First-principles data

HSE06 run on 4H-SiC, substitutional iridium on the silicon site (Ir_Si), 4H polytype, charge -1, spin 1, on the hexagonal site of Si, about Cs symmetry, nucleus: C with 3 Si at 1.84 to 1.85 Å and 1 Ir at 2.04 Å, 2.04 Å from the atom with the most spin (remark: the ground state is unsure) finished: isotropic ¹³C hyperfine coupling a = 4.61 MHz, axial ¹³C hyperfine coupling b (A∥ = a + 2b) = 5.30 MHz, net spin on the atom (in its Voronoi cell) = 0.156 electrons, net s spin on the atom (in its PAW sphere) = 0.003 electrons, net p spin on the atom (in its PAW sphere) = 0.062 electrons
PBEsol on HSE06 geometries run on diamond (C), vacancy–vacancy complex (V_C–V_C), charge -1, spin 1/2, about Cs symmetry, nucleus: C with 4 C at 1.53 to 1.55 Å, 3.88 Å from the atom with the most spin, mean of 2 alike (remark: may be spin-contaminated) finished: isotropic ¹³C hyperfine coupling a = -15.5 MHz, axial ¹³C hyperfine coupling b (A∥ = a + 2b) = -2.26 MHz, net spin on the atom (in its Voronoi cell) = -0.019 electrons